DFT results

1. KLi3H4Se4 in P2: HSE06 crystal density 2.452 g/cc, mean nearest-neighbour distance 1.892 Å, a 6.318 Å, unit-cell parameter b 5.946 Å, cell length c 6.991 Å, conventional-cell β 101.7 degrees
2. La2SbBr2 in P-3m1: r²SCAN+D3(BJ) crystal density 5.348 g/cc, mean nearest-neighbour distance 3.120 Å, a 4.480 Å, cell length c 9.990 Å, mean distance d_avg of the 6 nearest atoms from the Sb site 3.169 Å
3. Ti5Si in Cmmm, orthorhombic: r2SCAN crystal density 4.579 g/cc, mean nearest-neighbour distance 2.736 Å, a 3.912 Å, unit-cell parameter b 12.98 Å, cell length c 3.821 Å, mean distance d_avg of the 12 nearest atoms from the Si site 2.817 Å
4. ZrPd2Si3 in I4/mmm, tetragonal: r2SCAN crystal density 6.641 g/cc, mean nearest-neighbour distance 2.463 Å, a 3.974 Å, cell length c 24.59 Å, average Pd-site bond length (first coordination sphere) 2.383 Å
5. SbGa4NAs4 in R3m: r2SCAN crystal density 5.504 g/cc, mean nearest-neighbour distance 2.345 Å, a 4.011 Å, cell length c 46.40 Å, mean distance d_avg of the 3 nearest atoms from the Sb site 2.323 Å
6. Zr4VC4 in I4/m, tetragonal: r2SCAN crystal density 6.271 g/cc, mean nearest-neighbour distance 2.189 Å, a 7.218 Å, cell length c 4.715 Å, mean distance d_avg of the 4 nearest atoms from the V site 2.181 Å
7. HfTa6P4 in P-6m2, hexagonal: r2SCAN crystal density 13.00 g/cc, mean nearest-neighbour distance 2.558 Å, a 7.806 Å, cell length c 3.360 Å, average Ta-site bond length (first coordination sphere) 2.737 Å
8. Sr4In5La in P4/mmm, tetragonal: r2SCAN crystal density 5.369 g/cc, mean nearest-neighbour distance 3.480 Å, a 4.051 Å, cell length c 20.05 Å, average In-site bond length (first coordination sphere) 3.617 Å
9. WO2 in Fm-3m: r²SCAN+D3(BJ) crystal density 12.13 g/cc, mean nearest-neighbour distance 2.125 Å, a 4.908 Å, shortest W–X distance (X any atom) 2.125 Å [observed: WO2 (P21/c): density = 10.8 g/cm³]
10. Li2MgCdF6 in P4/mmm, tetragonal: r²SCAN+D3(BJ) crystal density 3.098 g/cc, mean nearest-neighbour distance 2.131 Å, a 4.147 Å, cell length c 8.249 Å, mean distance d_avg of the 4 nearest atoms from the Cd site 2.073 Å
11. NiGaSn2O6 in R3, rhombohedral: r2SCAN crystal density 6.709 g/cc, mean nearest-neighbour distance 2.031 Å, a 5.285 Å, cell length c 14.18 Å, mean distance d_avg of the 6 nearest atoms from the Sn site 2.136 Å
12. Hf4MoCN4 in I4mm, tetragonal: r2SCAN crystal density 12.75 g/cc, mean nearest-neighbour distance 2.218 Å, a 3.176 Å, cell length c 22.67 Å, mean distance d_avg of the 6 nearest atoms from the Mo site 2.255 Å
13. Sr2CdF6 in Cmce, orthorhombic: PBEsol crystal density 4.926 g/cc, mean nearest-neighbour distance 2.352 Å, a 16.97 Å, unit-cell parameter b 5.649 Å, cell length c 5.649 Å, mean distance d_avg of the 4 nearest atoms from the Cd site 2.259 Å
14. Ca2MgSi2S7 in P-42_1m, tetragonal: r2SCAN crystal density 2.267 g/cc, mean nearest-neighbour distance 2.246 Å, a 9.601 Å, cell length c 6.119 Å, average S-site bond length (first coordination sphere) 2.124 Å
15. CaMgCu4O6 in Pmm2, orthorhombic: PBEsol crystal density 5.281 g/cc, mean nearest-neighbour distance 1.935 Å, a 3.984 Å, unit-cell parameter b 9.983 Å, cell length c 3.278 Å, mean distance d_avg of the 6 nearest atoms from the Mg site 2.122 Å
16. Hf3Nb3Ir2 in Pmm2, orthorhombic: r2SCAN crystal density 13.81 g/cc, mean nearest-neighbour distance 2.677 Å, a 5.154 Å, unit-cell parameter b 5.345 Å, cell length c 5.232 Å, mean distance d_avg of the 14 nearest atoms from the Hf site 3.046 Å
17. AuFeFBr3 in P1, triclinic: HSE06+D3 crystal density 4.511 g/cc, mean nearest-neighbour distance 2.186 Å, a 5.366 Å, unit-cell parameter b 6.420 Å, cell length c 6.855 Å, average F-site bond length (first coordination sphere) 1.773 Å
18. Cd3PbS3Se in Amm2, orthorhombic: PBEsol crystal density 5.344 g/cc, mean nearest-neighbour distance 2.575 Å, a 4.223 Å, unit-cell parameter b 8.852 Å, cell length c 11.96 Å, mean distance d_avg of the 4 nearest atoms from the Pb site 2.792 Å
19. Pd9InSn2 in P4/mmm, tetragonal: r2SCAN crystal density 11.27 g/cc, mean nearest-neighbour distance 2.819 Å, a 4.005 Å, cell length c 12.03 Å, mean distance d_avg of the 12 nearest atoms from the In site 2.841 Å
20. Rb2LiNiF6 in Fm-3m, cubic: r2SCAN crystal density 4.405 g/cc, mean nearest-neighbour distance 2.116 Å, a 8.085 Å, mean distance d_avg of the 6 nearest atoms from the Li site 2.144 Å
21. L10 NiFe: PBEsol (remark: not the ground state) crystal density 8.966 g/cc, mean nearest-neighbour distance 2.457 Å, a 2.457 Å, cell length c 3.515 Å, mean distance d_avg of the 12 nearest atoms from the Ni site 2.466 Å [observed: a = 2.533, c = 3.582 Å (tetrataenite, X-ray diffraction); NiFe (tetrataenite, P4/mmm): density = 8.28 g/cm³]
22. NaAg3HfS4 in Imm2, orthorhombic: HSE06 crystal density 4.439 g/cc, mean nearest-neighbour distance 2.499 Å, a 8.566 Å, unit-cell parameter b 8.742 Å, cell length c 13.06 Å
23. BaPb2Ta2O8 in R3m, rhombohedral: HSE06 crystal density 7.679 g/cc, mean nearest-neighbour distance 1.971 Å, a 6.079 Å, cell length c 21.11 Å, mean distance d_avg of the 4 nearest atoms from the Ta site 1.853 Å
24. Mn2CoPtNi2 in P4mm: PBEsol crystal density 11.22 g/cc, mean nearest-neighbour distance 2.443 Å, a 2.886 Å, cell length c 8.554 Å, mean distance d_avg of the 12 nearest atoms from the Mn site 2.580 Å